Calculated properties

* GaAs (F-43m), interstitial O at the full screw dislocation core, Burgers vector 1/2⟨110⟩, line along ⟨110⟩, core structure: glide set, reconstructed with a double period, one defect per 16.0 Å of line: r²SCAN nearest-neighbor distance of O at the dislocation core, charge state 0 1.82 Å, Löwdin charge on O at the dislocation core in charge state 0 -0.75 e, distance from the dislocation core center to the most stable site, q = 0 0.5 Å, ΔV/V (Voronoi) of its most favorable site in the clean core (q = 0) 3.7 %